Ca$_{2}$FeAl$_{2}$Si$_{3}$O$_{12}$(OH) in P2$_{1}$/m was studied in r²SCAN+U, where its hole mass along an axis tilted 3° from [101] equals 8.0 m₀ and its hole mass along an axis tilted 11° from [10$\bar{1}$] equals 36 m₀.